Calculated properties

formula	space group	system	theory	remark	bulk elastic modulus [GPa]
Mn₂Ag₅Ga	Pbam	-	PET-OMat-S (machine-learned potential)	not the ground state	86
BAl6P2As5	Imm2	-	PET-OMAD-S (machine-learned potential)	-	78
SnGe₁₂Si	R3m	-	PET-OMAD-S (machine-learned potential)	-	61
full-Heusler TiFe₂Ge	Fm3̄m	-	DFT (r2SCAN)	-	233
LaAu2Hg2	I4/mmm	-	hybrid DFT (HSE06)	-	79
Fe₂InO	I4₁/amd	-	CHGNet 0.3.0 (machine-learned potential)	not the ground state	84
Rh₅GaP	P4/mmm	-	DFT (PBEsol)	-	246
LiNi₂IO₆	R3	-	PET-OMat-S (machine-learned potential)	-	100
BaHfSb₂O₈	P3̄m1	-	DFT (r2SCAN)	-	64
SnNi₃	I4/mmm	-	DFT (PBEsol)	-	189
Rb₂K₂AgAuAs₂	Pm	-	PET-MAD-S 1.6 (machine-learned potential)	-	21
MgSiSe₃	C2/c	-	SevenNet-l3i5 (machine-learned potential)	-	35
Ti₂Nb₆C₄AsP₃	Cm	-	SevenNet-0 (machine-learned potential)	-	190
CaLaY2Te4	Imma	Imma order with 62% unlike pairs	PET-OMat-S (machine-learned potential)	-	52
TaV₂N₃	R32	-	DFT (r2SCAN)	-	351
K2TlBr3	Immm	-	DFT (r2SCAN)	-	17
CaTlO₆I	P312	-	DFT (PBEsol)	-	89
PtBiS	P2₁3	-	DFT (PBEsol)	-	112
Lu₄PdPtN₄	Cmmm	-	PET-OMat-S (machine-learned potential)	-	157
TiRuFeAl	F4̄3m	-	PET-OMat-S (machine-learned potential)	-	181
SrGeCl₆	Fm3̄m	-	DFT (PBEsol)	-	26
Sc2Cu9Ga	P4/mmm	-	MACE-MPA-0 (machine-learned potential)	-	112
Y₂P	P4/nmm	-	DFT (PBEsol)	-	79
V₂PdAu	P4/mmm	at the lattice parameters of V₂PdCu	DFT (r2SCAN)	-	327
Ta₂MoFe	Fm3̄m	-	DFT (r2SCAN)	-	242
Hg₃STe₂	Imm2	-	vdW-DF2	-	29
Co₃Zn₂B₂	Cmmm	at the lattice parameters of Co₃Al₂B₂	MACE-MPA-0 (machine-learned potential)	-	215
CaBi₃Fe₃TiO₁₂	R3	-	MACE-MPA-0 (machine-learned potential)	-	105
Ag2SbAlTe4	C2	-	PET-OMat-S (machine-learned potential)	-	37
Pb3TeSeI2	Cm	-	SevenNet-0 (machine-learned potential)	-	10
MgHfNi₄	F4̄3m	-	hybrid DFT (HSE06)	-	165
PdSiSe	Pca2₁	at the lattice parameters of PdSiS	PET-MAD-S 1.6 (machine-learned potential)	-	167